| Crystal | System | Functional | Surface formation energy [J/m²] |
|---|---|---|---|
| tetragonal HfO2 (100) surface | 3.6 Å thick | PBEsol | 1.03 |